Compound & Case & Theory & Remark & Result \\
\hline
unsupported 6-cation-layer (100) slab cleaved from ferroelectric o-ZrO₂ (Pca21) & polar axis ∥ c, double-sided HCl adsorption at 2 per 26 Å² per face & r2SCAN+rVV10 & not checked against measurements & average bond distance of surface chlorine coordinated by 1 cation 2.52 Å; mean QTAIM charge of surface chlorine bonded to 1 cation -0.68 e; mean cation–Cl bond length for 2-coordinate Cl at the surface 2.68 Å; average q_Bader of surface Cl bound to 2 cations -0.66 e; mean cation–O bond length for 3-coordinate O at the surface 2.11 Å; average q_Bader of surface O bound to 3 cations -1.31 e \\
free-standing (101) slab of tetragonal (P42/nmc) Hf₀.₅Zr₀.₅O₂ with 5 cation layers & indices in the a, b, c = 3.6, 3.6, 5.2 Å setting, Hf/Zr alternating plane by plane, after adsorption of 1 HCl per side per 45 Å² cell & r2SCAN+rVV10 & not checked against measurements & average bond distance of surface chlorine coordinated by 1 cation 2.44 Å; mean QTAIM charge of surface chlorine bonded to 1 cation -0.67 e; mean cation–O bond length for 3-coordinate O at the surface 2.15 Å; average q_Bader of surface O bound to 3 cations -1.32 e; mean cation–O bond length for 4-coordinate O at the surface 2.21 Å; average q_Bader of surface O bound to 4 cations -1.33 e \\